Calculated properties

Sn3ZrHf2N8 (P1, no. 1), neutral Zr(Sn) (site 2 of 3), 28-atom host supercell, chemical potentials taken from the elemental phases / RPBE (remark: doubtful: it includes the strain energy of another functional's geometry) / defect formation energy: -4.46 eV
B2 FeCo (Pm-3m, no. 221), neutral Co(Fe), periodic cell with 32 atoms / PBEsol / density of states within about 0.4 eV of the Fermi level: 0.776 states/eV per atom / spin polarisation near the Fermi level: -59.48 % / net spin moment of the cell: 71.46 μB / largest spin moment on one atom: 2.785 μB